formula & symmetry & system & functional & calculated E$_{gap}$ [eV] \\
\hline
InSiS$_{3}$ & P$\bar{3}$1m & two-dimensional structure, thickness 1 layer & r²SCAN+D3(BJ) & 2.4 \\